- SrZr4(AsO4)6 in R-3: G₀W₀@r2SCAN smallest direct energy gap from single-shot GW with r²SCAN orbitals and eigenvalues 7.59 eV, smallest vertical gap minus band gap by single-shot GW on r2SCAN orbitals 0.01 eV